A (100) film of Ca3Mg2Al7 (about 14 Å thick (on the ordered crystal's own axes), with Cd for the outermost Al) was studied in hybrid DFT (HSE06) (remark: doubtful: a label or description may not fit the structure that was computed), where its density of states within about 0.2 eV of the Fermi level equals 0.401 states/eV per atom.